Compound & Space group & System & Theory & Result & lab value \\
\hline
D019 Fe$_{3}$Ga & P6$_{3}$/mmc & under biaxial strain of +1.5% in the (0001) plane & GGA-PBEsol & mean density of states in a window of roughly ±0.2 eV centred on E$_{F}$ 0.710 states/eV per atom; spin polarisation of the electronic states near the Fermi level -3.54 %; largest single-site spin moment (m$_{max}$) 2.172 μB; E$_{MCA}$ (positive: easy axis, negative: easy plane) -0.166 meV per atom; MCA energy density (+ easy axis, − easy plane) -2.249 MJ/m³; orbital magnetic moment of the most magnetic element 0.051 μB & unstrained Fe3Ga (Fm-3m): ordered moment 1.5 μB (for Fe, 298 K, site A) \\
CoNi2InSb & P3m1 & on the lattice of PdNi2InSb & vdW-DF-cx & mean density of states in a window of roughly ±0.2 eV centred on E$_{F}$ 0.896 states/eV per atom & - \\